DFT results

δ-ZnCl$_2$(100) surface, reaction Zn(tfac)* + Cl* → Zn vacancy + ZnCl(tfac)(g) (tfac = trifluoroacetylacetonate) at a top Zn atom (originally bonded to 4 Cl), A = 1.82 nm² per surface cell
functional: RPBE//r2SCAN+rVV10
remark: not checked against measurements
desorption energy of the etch product: 0.40 eV

BN in F-43m, C on B's site, neutral, 1 unpaired electron
functional: r2SCAN + T-matrix
remark: not checked against measurements; leaves out scattering by the defect's spin or reorientation
lowest resonant phonon-scattering frequency (sharp or broad, from the scattering phase shifts): 24 THz